Within r²SCAN on r²SCAN+rVV10 geometries, a surface Ru atom (bonded to H and 9 Ru, and to C of the adsorbate; level with the adsorbate-free surface's top heavy atom; one of 3 alike) beside reacted GaEt3 (split into C2H5Ga (on Ru) and 2 × C2H5 (on Ru)) on adsorbate-free Ru(0001) (surface concentration Γ = 0.99 nm⁻²) (remark: other products may be lower) is found to have a ground-state Bader charge of Ru of 0.05 e, a Bader charge on core-ionised Ru, counting the hole's positive charge of -0.23 e and a range of initial-state Ru 3d5/2 core-level shifts among like atoms (max − min) of 0.12 eV.

A surface Ru atom (bonded to H, 6 Al and 4 Ru, and to Cl of the adsorbate; 0.1 Å above the adsorbate-free surface's top heavy atom) beside reacted HCl (split into Cl (on Al and Ru) and H (on Ru)) on clean RuAl(110) slab (surface concentration Γ = 1.00 nm⁻²) was studied in r²SCAN on r²SCAN+rVV10 geometries (remark: other products may be lower), where its ground-state Bader charge of Ru equals -1.32 e and its Bader charge on core-ionised Ru, counting the hole's positive charge equals -1.23 e.